1. Ru (space group R3̄m), neutral Vac_Ru (site 1 of 2), 36-atom cell: SOGGA DOS near EF (about ±0.4 eV) 0.887 states/eV per atom
2. Nb6FeRh (space group Pm-3), Ag substituting for Rh, 1 in 4: PBEsol (remark: doubtful: the average over energy may be far from the value at the Fermi level itself, and can even change the other way) DOS near EF (about ±0.4 eV) 0.900 states/eV per atom
3. La5Ir2Sb (space group Fmmm): OFR2 DOS near EF (about ±0.4 eV) 0.931 states/eV per atom
4. V₃Al (space group Fm3̄m), neutral Va_V (next to 8 V), 32-atom cell: LDA (remark: doubtful: the average over energy may be far from the value at the Fermi level itself, and can even change the other way) DOS near EF (about ±0.4 eV) 1.049 states/eV per atom
5. ZrTiTe₄ (space group P2/m), Sc_Zr, 1 in 4: r2SCAN+rVV10 DOS near EF (about ±0.4 eV) 0.295 states/eV per atom
6. Sc₄PtAu₂Zn (space group R3̄m), Ni_Pt, 1 in 4: HSE06 DOS near EF (about ±0.4 eV) 0.495 states/eV per atom
7. Na3HgF6 (space group R3): vdW-DF3-opt1 (remark: doubtful: the average over energy may be far from the value at the Fermi level itself, and can even change the other way) DOS near EF (about ±0.4 eV) 0.548 states/eV per atom
8. V5Mo3 (space group P4/mmm), Nb substituting for Mo (site 2 of 2), 1 in 12: HSEsol DOS near EF (about ±0.4 eV) 0.896 states/eV per atom
9. Ti6TaIn5 (space group Cmmm): HSE06 DOS near EF (about ±0.4 eV) 0.670 states/eV per atom, G_Hill 47.60 GPa, modulus of elasticity (Hill average) 125.2 GPa, polycrystalline Poisson's ratio ν (Hill average) 0.315
10. CaY₂ZrP₄ (space group P2/m), Nb_Zr, 1 in 4: MS-B86bl DOS near EF (about ±0.4 eV) 0.173 states/eV per atom
11. TiAu₄ (space group C2/m), Ge_Au, 1 in 24: r2SCAN DOS near EF (about ±0.4 eV) 0.602 states/eV per atom
12. Tc₂P₃ (space group C2/m), neutral Cᵢ, 30-atom cell: HSE06 DOS near EF (about ±0.4 eV) 0.167 states/eV per atom
13. Nb₃S₄ (space group P6₃/m), Ag_Nb, 1 in 12: HSE06 DOS near EF (about ±0.4 eV) 0.262 states/eV per atom
14. ZrWMo₂S₈ (space group P6̄m2): PBEsol DOS near EF (about ±0.4 eV) 0.145 states/eV per atom
15. Cu2InO4 (space group I41/a), neutral In vacancy, 28-atom cell: AM05 DOS near EF (about ±0.4 eV) 0.289 states/eV per atom, total magnetic moment per cell 0.002 μ_B, maximum atom-resolved spin moment 0.000 μ_B
16. Hf₄Ta₄GaSi₃ (space group P2): HISS DOS near EF (about ±0.4 eV) 0.377 states/eV per atom